First-principles data

According to DFT (r2SCAN), rhombohedral MgCd2Zn4Te7 in R3m (biaxial ε∥ = +1.5%, (0001) plane) has a directional harmonic mean hole mass ⟨1/mh*⟩⁻¹ of 0.305 mₑ, an energy difference ΔE with respect to the unstrained lattice of 3.446 meV atom⁻¹ and a mean in-plane normal stress in the tension-positive convention of 1.220 GPa.
At the rVV10 level, monoclinic C6H2Br4 in P21/c (at the lattice parameters of C6H2Cl4) shows a directional harmonic mean hole mass ⟨1/mh*⟩⁻¹ of 3.158 mₑ.
At the mBJ level, cubic perovskite TlNiF3 shows a directional harmonic mean hole mass ⟨1/mh*⟩⁻¹ of 2.019 mₑ and a highest spin magnetic moment among all atomic sites of 1.849 μ_B.
According to LAK, monoclinic Na2ScBiSe2S2 in P2/m (biaxial ε∥ = +0.5%, (001) plane) has a directional harmonic mean hole mass ⟨1/mh*⟩⁻¹ of 0.457 mₑ and an optical transition energy (median) of 4.879 eV.
According to BEEF-vdW, triclinic C12H36Cl12O6S6Tc3 in P-1 (pressure: 3 GPa) (remark: doubtful) has a directional harmonic mean hole mass ⟨1/mh*⟩⁻¹ of 5.271 mₑ.
At the rev-vdW-DF2 level, orthorhombic CuHS in Aem2 shows a directional harmonic mean hole mass ⟨1/mh*⟩⁻¹ of 0.594 mₑ, a Voigt–Reuss–Hill shear modulus of 7.54 GPa, a VRH Young's modulus of 19.89 GPa and a Poisson's ratio (Voigt–Reuss–Hill average) of 0.319.
At the r2SCAN+D3(BJ) level, tetragonal Al2GeSe in I-42d (biaxial ε∥ = -0.8%, (001) plane) shows a directional harmonic mean hole mass ⟨1/mh*⟩⁻¹ of 0.498 mₑ, an energy difference ΔE with respect to the unstrained lattice of 1.000 meV atom⁻¹ and a mean in-plane normal stress in the tension-positive convention of -0.834 GPa.
At the DFT (LDA) level, rhombohedral InF3 in R-3c (remark: doubtful) shows a directional harmonic mean hole mass ⟨1/mh*⟩⁻¹ of 3.341 mₑ.
At the DFT (r2SCAN) level, Sr2CaSe3 in Cmcm (+2.25% shear strain between [001] and [010]) shows a directional harmonic mean hole mass ⟨1/mh*⟩⁻¹ of 0.403 mₑ, an energy difference ΔE with respect to the unstrained lattice of 1.066 meV atom⁻¹ and a τ of 0.510 GPa.
According to LAK, tetragonal SeO3 in P-421c (pressure: 2 GPa) (remark: doubtful) has a directional harmonic mean hole mass ⟨1/mh*⟩⁻¹ of 6.526 mₑ.
At the DFT (r2SCAN) level, cubic TiRuAl2 in F-43m (biaxial ε∥ = +1.5%, (111) plane) shows a directional harmonic mean hole mass ⟨1/mh*⟩⁻¹ of 0.585 mₑ, an energy difference ΔE with respect to the unstrained lattice of 7.048 meV atom⁻¹ and a mean in-plane normal stress in the tension-positive convention of 5.395 GPa.
According to DFT (r2SCAN), orthorhombic Bi2WO6 in Aea2 (biaxial ε∥ = -4.5%, (001) plane) (remark: doubtful) has a directional harmonic mean hole mass ⟨1/mh*⟩⁻¹ of 2.879 mₑ.
At the DFT (r2SCAN) level, tetragonal PbTiO3 shows a directional harmonic mean hole mass ⟨1/mh*⟩⁻¹ of 0.540 mₑ.
According to SOGGA11, monoclinic Sc2O3 in C2/m (sheared by +2.4% between the [001] and [010] axes) has a directional harmonic mean hole mass ⟨1/mh*⟩⁻¹ of 2.718 mₑ.
At the DFT-PBEsol level, tetragonal InVO4 in I41/a (sheared by +4.5% between the [100] and [001] axes) (remark: doubtful) shows a directional harmonic mean hole mass ⟨1/mh*⟩⁻¹ of 1.857 mₑ.
At the r2SCAN+D3(BJ) level, monoclinic TeO2 in C2/c (sheared by +4.5% between the [100] and [010] axes) shows a directional harmonic mean hole mass ⟨1/mh*⟩⁻¹ of 0.985 mₑ, an energy difference ΔE with respect to the unstrained lattice of 1.753 meV atom⁻¹ and a τ of 0.799 GPa.
At the DFT (r2SCAN) level, tetragonal ordered InP0.875Sb0.125 in P-4m2 shows a directional harmonic mean hole mass ⟨1/mh*⟩⁻¹ of 0.142 mₑ, a Voigt–Reuss–Hill shear modulus of 32.38 GPa, a VRH Young's modulus of 83.17 GPa, an elastic stiffness constant C11 of 114.6 GPa and an elastic stiffness constant C12 of 28.19 GPa.
According to LAK, rhombohedral Sc6WO12 in R-3 (pressure: 4.5 GPa) has a directional harmonic mean hole mass ⟨1/mh*⟩⁻¹ of 1.223 mₑ.
According to DFT (r2SCAN), hexagonal ScBr3 in P63/m (remark: doubtful) has a directional harmonic mean hole mass ⟨1/mh*⟩⁻¹ of 0.707 mₑ.
According to AM05, BaCu2TiS4 in I222 (at 4.5 GPa) has a directional harmonic mean hole mass ⟨1/mh*⟩⁻¹ of 0.325 mₑ.
According to rev-vdW-DF2, monoclinic ordered GeSe0.25Te0.75 in Pm ([100] axis strained uniaxially by -0.8%) has a directional harmonic mean hole mass ⟨1/mh*⟩⁻¹ of 0.135 mₑ, an energy difference ΔE with respect to the unstrained lattice of 0.241 meV atom⁻¹ and a uniaxial normal stress (compression negative) of -0.323 GPa.
According to TPSS, rhombohedral CsCl3 in R-3m (remark: doubtful) has a directional harmonic mean hole mass ⟨1/mh*⟩⁻¹ of 2.440 mₑ.
According to rSCAN, monoclinic LiIn2S3I in Cm (at the lattice parameters of LiIn2Se3I) (remark: doubtful) has a directional harmonic mean hole mass ⟨1/mh*⟩⁻¹ of 1.160 mₑ.
According to DFT (r2SCAN), rhombohedral RbIBr2 in R-3m ([0001] axis strained uniaxially by +1.2%) has a directional harmonic mean hole mass ⟨1/mh*⟩⁻¹ of 2.117 mₑ, an energy difference ΔE with respect to the unstrained lattice of 0.197 meV atom⁻¹ and a uniaxial normal stress (compression negative) of 0.090 GPa.
At the DFT (r2SCAN) level, bronze-phase TiO2 (sheared by +4.5% between the [001] and [010] axes) (remark: doubtful) shows a directional harmonic mean hole mass ⟨1/mh*⟩⁻¹ of 3.767 mₑ. In the lab, unstrained TiO2 (anatase, I41/amd) shows a hole mass of 0.8 m_e.
According to DFT-PBEsol, orthorhombic In2Al3As3Sb2 in Imm2 ((001)-plane biaxial strain: +1.5%, cell clamped out of plane) (remark: doubtful: the gap is so narrow that the bands may be inverted) has a directional harmonic mean hole mass ⟨1/mh*⟩⁻¹ of 0.077 mₑ.
At the DFT-PBEsol level, trigonal BaCa2CdSi2O8 in P-3m1 (at the lattice parameters of BaCa2MgSi2O8) (remark: doubtful) shows a directional harmonic mean hole mass ⟨1/mh*⟩⁻¹ of 1.713 mₑ.
According to LAK, orthorhombic MgPbZn2Te4 in Amm2 (at the lattice parameters of MgCdZn2Te4) has a directional harmonic mean hole mass ⟨1/mh*⟩⁻¹ of 0.387 mₑ.
According to DFT (r2SCAN), monoclinic RuFeP4 in P2/m (biaxial ε∥ = +1%, (001) plane) (remark: doubtful) has a directional harmonic mean hole mass ⟨1/mh*⟩⁻¹ of 0.676 mₑ.
According to DFT-PBEsol, monoclinic Be2ZnCd2SSe4 in Cc (ordering with P1 symmetry, 58% of pairs unlike) has a directional harmonic mean hole mass ⟨1/mh*⟩⁻¹ of 0.690 mₑ, a largest normal-mode wavenumber at the simulation cell's Brillouin-zone center of 515.6 cm-1 and a total energy minus that of the Cm configuration in which 42% of pairs are unlike of -0.781 meV atom⁻¹.
At the rVV10 level, C20H17ClN2O4 in P1 (remark: doubtful) shows a directional harmonic mean hole mass ⟨1/mh*⟩⁻¹ of 3.882 mₑ.
According to PBEsol+D3(BJ), Bi2Se3 in P31c (+1% biaxial strain in the (10-10) plane) (remark: doubtful) has a directional harmonic mean hole mass ⟨1/mh*⟩⁻¹ of 0.594 mₑ. Experimentally, unstrained Bi2Se3 (R-3m) has a hole mass of 0.125 m_e.